clean W(110), reaction HfCl4 → HfCl3* + Cl* at a full inhibitor layer of butyl(dimethylamino)dimethylsilane (bound by SiMe2(nBu)(NMe2) → SiC8H20N* + ½ H2; 2.0 per nm²), supercell area of 1.48 nm² by r2SCAN+rVV10 (remark: not checked against measurements; the inhibitors move aside, over an unknown barrier) -> E(adsorbed products) − E(separated reactants) -1.77 eV
loss of one H atom from adsorbed CH3C(CH)CH2 to the Al/Sc-terminated Al3Sc(111) surface, leaving CH3C(CH)CH* and H* by rev-vdW-DF2 (remark: not checked against measurements) -> ΔrE for separately adsorbed species -0.43 eV
surface reaction Mo(PF3)4_ads → Mo(PF3)3_ads + PF3_ads on Mo3Si(110), Si termination by optB88-vdW//rev-vdW-DF2 (remark: this method puts whole depositions too far uphill) -> ΔrE for separately adsorbed species -1.15 eV
the reaction cyclo[CH(SiCl)CHCHCHCH]* → cyclo[CH(Si)CHCHCHCH]* + Cl* on Si-terminated PtSi(011) (axes b < a < c) by rev-vdW-DF2 (remark: not checked against measurements) -> ΔrE for separately adsorbed species -0.18 eV
hydrogenated amorphous silicon carbonitride (SiCN:H) with 39% H (modelled as Si36N22C28H54), reaction Si-C + HCl → Si-Cl + H-C of one molecule with one Si-C bond, at one 1.92 Å bond picked for a low transition state, with the attacked Si bonded to 2 N and 2 C, and the leaving C to 1 H and 3 Si at angles of 93°, 102° and 146° to the bond by r2SCAN on r2SCAN+rVV10 geometries (remark: the same calculation in r2SCAN+rVV10 missed its lab check on reaction energies; the glass is a bond-switching model) -> ΔE_rxn (vs. free molecule + empty glass, negative = favourable) -0.83 eV
CH2N(C)CHC(ads) → CH2NC(ads) + CHC(ads) on δ-Ni2Si(100) with Ni termination, axes b < a < c by r2SCAN+rVV10//rev-vdW-DF2 (remark: not checked against measurements) -> ΔrE for separately adsorbed species -0.64 eV
amorphous MoO3 with 4.1 OH per nm² (a model of molybdenum's native oxide), reaction Ru(acac)2(CO)2 → Ru(acac)2(CO)* + CO (Ru(acac)2(CO)2 = bis(acetylacetonato)dicarbonylruthenium), 1.46 nm² cell by r2SCAN+rVV10 (remark: not checked against measurements; one patch of a glass that a learned potential made) -> reaction energy between isolated reactants and isolated products -0.13 eV
H-covered 4H-SiC(0001) with bilayer steps, apart from the reacting sites, reaction SiHCl3(g) → SiHCl2* + Cl* (dissociative adsorption) at two neighbouring atoms of a step's edge (bare C and bare C), surface supercell of 2.62 nm² by RPBE//r2SCAN+rVV10 (remark: not checked against measurements) -> reaction energy ΔE, separated reactants → product -0.20 eV
Ta(CH3)Cl* → Ta(CH3)* + Cl* on the Al-terminated Al3Ta(110) surface by rev-vdW-DF2 (remark: this method puts whole depositions too far uphill) -> ΔrE for separately adsorbed species 0.67 eV
clean Ru(0001), reaction Et* + H* → C2H6 (ligand's removal by adsorbed hydrogen; following C2H6 → Et* + H*), surface supercell of 1.01 nm² by rev-vdW-DF2//r2SCAN+rVV10 (remark: not checked against measurements) -> ΔE to the non-interacting products (reaction energy) 0.52 eV, reaction energy to the adsorbed products, before desorption 0.27 eV, E_des (product) 0.25 eV
Al(111) with 3.6 Cl per nm² on its terrace, etch step *AlCl + *Cl → AlCl2(g) (the Al is an adatom, and takes Cl from the terrace), 1.10 nm² cell by rev-vdW-DF2//r2SCAN+rVV10 (remark: not checked against measurements; another form of the site takes a further ligand with no barrier; other bonds change too; the open-shell product is less sure) -> ΔEr for forming the separated products 1.60 eV
clean Pt(111), reaction Ru(tmm)(CO)3 → Ru(tmm)(CO)2* + CO* (Ru(tmm)(CO)3 = tricarbonyl(trimethylenemethane)ruthenium), supercell area of 1.07 nm² by optB88-vdW//r2SCAN+rVV10 (remark: not checked against measurements; its electronic state is in doubt) -> ΔE_rxn (separated reactants → adsorbed products, surface annealed) -3.24 eV
SiCl2F2* → SiClF2* + Cl* on the Si-terminated NbSi2(10-12) surface by r2SCAN+rVV10//rev-vdW-DF2 (remark: not checked against measurements) -> ΔrE for separately adsorbed species -1.00 eV
α-cristobalite SiO2(101) with 4.9 single silanols per nm², etch step (*O)3Ti(OH) + HF(g) → (*O)3TiF + H2O(g) (HF replacing OH; Ti in place of the reacting Si atom), 1.63 nm² cell by HSE06-D3(BJ)//r2SCAN+rVV10 with a CCSD(T) cluster correction (remark: not checked against measurements) -> ΔE_rxn with reactants and products at infinite separation -0.36 eV, ΔE_rxn from isolated reactants to adsorbed products (before desorption) -1.05 eV, energy required to desorb the volatile reaction product 0.69 eV
SiHCl2* → SiCl2* + H* step on ruthenium/silicon-terminated CsCl-type RuSi(110) by r2SCAN+rVV10//rev-vdW-DF2 (remark: not checked against measurements) -> ΔrE for separately adsorbed species 0.21 eV
reaction C2* → 2 C* on Si-terminated hexagonal MoSi2(10-11) by RPBE//rev-vdW-DF2 (remark: not checked against measurements) -> ΔrE for separately adsorbed species -0.62 eV